Computed values

## monoclinic HfO$_{2}$, hydrogen–zirconium defect pair (H$_{\mathrm{i}}$–Zr$_{\mathrm{Hf}}$), net spin 1 μB at charge 0 and 0 μB at charge -1, in a metastable form at charge 0
HSE results
remark: one charge is never the lowest (negative U); the host also self-traps holes; such barriers missed their lab check, and real ones can be far lower
classical h⁺ capture barrier (CCD curve crossing, q$_{initial}$ = -1): 0.28 eV
E$_{b}$ (Marcus), hole capture, q = -1: 0.08 eV

## Ge, substitutional rhenium atom (Re$_{\mathrm{Ge}}$), net spin 1 μB at charge 0 and 0 μB at charge -1
HSE results
remark: such barriers missed their lab check, and real ones can be far lower
classical electron capture barrier at charge 0 from the configuration coordinate diagram: 1.70 eV
non-radiative electron-capture barrier by Marcus theory, starting from charge state 0: 1.98 eV
E$_{b}$ (Marcus), hole capture, q = -1: 0.02 eV

## monoclinic ZrO$_{2}$, oxygen vacancy (V$_{\mathrm{O}}$), on the O site with 3 Zr neighbours at a mean 2.09 Å, net spin 0 μB at charge +2 and 1 μB at charge +1
HISS results
remark: from an extrapolated curve; such barriers missed their lab check, and real ones can be far lower
classical electron capture barrier at charge +2 from the configuration coordinate diagram: 0.10 eV

## ZnO, palladium-on-zinc substitution (Pd$_{\mathrm{Zn}}$), net spin 2 μB at charge 0 and 1 μB at charge -1
DD-r2SCAN results
remark: such barriers missed their lab check, and real ones can be far lower
classical electron capture barrier at charge 0 from the configuration coordinate diagram: 0.11 eV
non-radiative electron-capture barrier by Marcus theory, starting from charge state 0: 0.10 eV
E$_{b}$ (Marcus), hole capture, q = -1: 0.80 eV

## 4H-SiC (P6$_{3}$mc), boron in an interstitial position (B$_{\mathrm{i}}$), net spin 0 μB at charge +3 and 1 μB at charge +2, in a metastable form at charge +2
HISS results
remark: one vibration describes it poorly; from an extrapolated curve; such barriers missed their lab check, and real ones can be far lower
classical electron capture barrier at charge +3 from the configuration coordinate diagram: 0.04 eV
non-radiative electron-capture barrier by Marcus theory, starting from charge state +3: 0.07 eV
E$_{b}$ (Marcus), hole capture, q = +2: 0.03 eV

## quartz (SiO$_{2}$) (P3$_{2}$21), hydrogen–gallium defect pair (H$_{\mathrm{i}}$–Ga$_{\mathrm{Si}}$), net spin 1 μB at charge -1 and 0 μB at charge -2, in a metastable form at charge -1
r²SCAN results
remark: one charge is never the lowest (negative U); the pair isn't bound at some charges; one vibration describes it poorly; such barriers missed their lab check, and real ones can be far lower
classical electron capture barrier at charge -1 from the configuration coordinate diagram: 0.12 eV
non-radiative electron-capture barrier by Marcus theory, starting from charge state -1: 0.04 eV
E$_{b}$ (Marcus), hole capture, q = -2: 0.65 eV

## Si, yttrium in an interstitial position (Y$_{\mathrm{i}}$), net spin 1 μB at charge +2 and 2 μB at charge +1
HSE results
remark: the spin is unsure; from an extrapolated curve; such barriers missed their lab check, and real ones can be far lower
classical electron capture barrier at charge +2 from the configuration coordinate diagram: 1.12 eV
classical h⁺ capture barrier (CCD curve crossing, q$_{initial}$ = +1): 1.38 eV

## α-Al$_{2}$O$_{3}$, ruthenium in an interstitial position (Ru$_{\mathrm{i}}$), net spin 2 μB at charge 0 and 1 μB at charge -1
DD-r2SCAN results
remark: the spin is unsure; a lower electronic state was found; one charge is never the lowest (negative U); one vibration describes it poorly; from an extrapolated curve; such barriers missed their lab check, and real ones can be far lower
classical electron capture barrier at charge 0 from the configuration coordinate diagram: 0.42 eV
non-radiative electron-capture barrier by Marcus theory, starting from charge state 0: 0.07 eV
E$_{b}$ (Marcus), hole capture, q = -1: 2.12 eV

## β-Ga$_{2}$O$_{3}$, lithium-on-gallium substitution (Li$_{\mathrm{Ga}}$), on the Ga site with 4 O neighbours at a mean 1.84 Å, net spin 3 μB at charge +1 and 2 μB at charge 0, in a metastable form at charge 0
DD-r2SCAN results
remark: the spin is unsure; from an extrapolated curve; such barriers missed their lab check, and real ones can be far lower
classical electron capture barrier at charge +1 from the configuration coordinate diagram: 1.35 eV

## beta-Si$_{3}$N$_{4}$, platinum-on-silicon substitution (Pt$_{\mathrm{Si}}$), net spin 0 μB at charge 0 and 1 μB at charge -1
HISS results
remark: a lower electronic state was found; such barriers missed their lab check, and real ones can be far lower
classical h⁺ capture barrier (CCD curve crossing, q$_{initial}$ = -1): 1.39 eV
E$_{b}$ (Marcus), hole capture, q = -1: 0.66 eV

## ZnGaInO$_{4}$ (P2/m), sulfur-on-oxygen substitution (S$_{\mathrm{O}}$), with its cations ordered, on the O site with 1 Ga + 3 In neighbours at a mean 2.15 Å, net spin 0 μB at charge +6 and 1 μB at charge +5, in a metastable form at charge +6
HSE results
remark: it has rearranged away from the named sites; the same atoms are lower as another defect; one charge is never the lowest (negative U); an unsure charge correction; the carrier changes its orbital on the way; from an extrapolated curve; such barriers missed their lab check, and real ones can be far lower
classical electron capture barrier at charge +6 from the configuration coordinate diagram: 0.00 eV
non-radiative electron-capture barrier by Marcus theory, starting from charge state +6: 0.01 eV
E$_{b}$ (Marcus), hole capture, q = +5: 0.05 eV

## wurtzite GaN (P63mc), Mn on Ga's site next to a vacancy of Ga, net spin 5 μB at charge 0 and 4 μB at charge -1
DD-r2SCAN results
remark: the spin is unsure; the carrier changes its orbital on the way; from an extrapolated curve; such barriers missed their lab check, and real ones can be far lower
classical electron capture barrier at charge 0 from the configuration coordinate diagram: 0.73 eV

## MgO (Fm-3m), S on O's site, net spin 0 μB at charge +2 and 1 μB at charge +1
r²SCAN results
remark: the spin is unsure; one charge would lose its carrier to a band; one vibration describes it poorly; such barriers missed their lab check, and real ones can be far lower
classical electron capture barrier at charge +2 from the configuration coordinate diagram: 1.48 eV

## hexagonal La$_{2}$O$_{3}$ (P$\bar{3}$m1), lanthanum vacancy (V$_{\mathrm{La}}$), net spin 0 μB at charge -1 and 1 μB at charge -2, in a metastable form at charge -2
r²SCAN results
remark: one charge is never the lowest (negative U); the carrier changes its orbital on the way; one vibration describes it poorly; the host also self-traps holes; from an extrapolated curve; such barriers missed their lab check, and real ones can be far lower
classical h⁺ capture barrier (CCD curve crossing, q$_{initial}$ = -2): 0.16 eV
E$_{b}$ (Marcus), hole capture, q = -2: 0.20 eV

## zinc-blende SiGe, boron in an interstitial position (B$_{\mathrm{i}}$), an ordered alloy, net spin 1 μB at charge 0 and 0 μB at charge -1, in a metastable form at charge 0
HSE results
remark: one charge is never the lowest (negative U); the carrier changes its orbital on the way; from an extrapolated curve; such barriers missed their lab check, and real ones can be far lower
classical electron capture barrier at charge 0 from the configuration coordinate diagram: 0.07 eV